Simulation summary

Q: What does DFT (PBEsol) give for the (110) surface of MoPd8 [I4/mmm] (5.8 Å film)?
A: The electronic density of states near the Fermi level (within about 0.2 eV) is 0.863 states/eV per atom.

Q: What does optPBE-vdW give for Co<sub>3</sub>Sn<sub>4</sub>(10-11) surface [R-3m, No. 166] (film thickness 10.3 Å)?
A: The electronic density of states near the Fermi level (within about 0.2 eV) is 0.970 states/eV per atom.

Q: What does rVV10 give for a freestanding sheet of Nb<sub>4</sub>GeSe<sub>8</sub> [C2/m, No. 12] (2-layer)?
A: The electronic density of states near the Fermi level (within about 0.2 eV) is 0.596 states/eV per atom.

Q: What does DFT-LDA give for the (101) surface of NaPoSe2 [I41/amd] (16.0 Å film) (remark: doubtful)?
A: The electronic density of states near the Fermi level (within about 0.2 eV) is 0.318 states/eV per atom.

Task: estimate the DFT (PBEsol) result for BaIr<sub>2</sub>Sn<sub>2</sub>(100) surface [P4/nmm, No. 129] (film thickness 6.8 Å).
Answer: electronic density of states near the Fermi level (within about 0.2 eV) 0.522 states/eV per atom

Task: estimate the r2SCAN+SOC result for Ti<sub>5</sub>Ru<sub>6</sub>Sb(001) surface [Immm, No. 71] (film thickness 6.5 Å).
Answer: electronic density of states near the Fermi level (within about 0.2 eV) 0.708 states/eV per atom

Task: estimate the DFT (PBEsol) result for a (101) film of Hf2Ni2Ga (about 12 Å thick (on the ordered crystal's own axes)).
Answer: electronic density of states near the Fermi level (within about 0.2 eV) 0.708 states/eV per atom

Q: What does hybrid DFT (HSE06) give for V<sub>2</sub>GaC MAX phase(10-10) surface (film thickness 10.0 Å)?
A: The electronic density of states near the Fermi level (within about 0.2 eV) is 0.456 states/eV per atom.